{"compound": "La8AuZn2 (110) surface", "space_group": "C2/m, #12", "system": "film 10.0 angstroms in thickness", "method": "PET-OMAD-S (machine-learned potential)", "surface energy [J/m^2]": 0.8}